First-principles data

Task: estimate the SevenNet-0 (machine-learned potential) result for tetragonal NbCs₂Br₂I₄ in I4/mmm.
Answer: formation enthalpy -1.27 eV atom⁻¹

Q: What does r²SCAN give for monoclinic Hg₈S₆TeSe in Pm (remark: doubtful: two programs disagree under PBEsol)?
A: The formation enthalpy is -0.18 eV atom⁻¹.

Task: estimate the HSE06 result for orthorhombic IrSbTe in Pmn2₁ (remark: doubtful: it includes the strain energy of another functional's geometry).
Answer: formation enthalpy -0.62 eV atom⁻¹

Task: estimate the PBEsol result for rhombohedral NiFeLa₂O₆ in R3̄ (remark: doubtful: the cells may be in different spin or electronic states, so their differences needn't come from the stated change).
Answer: formation enthalpy -2.42 eV atom⁻¹